Calculated properties

- Ir2TbSi2 (001) surface (space group I4/mmm), top layer Si, then 2 Ir: r2SCAN meta-GGA work function 4.68 eV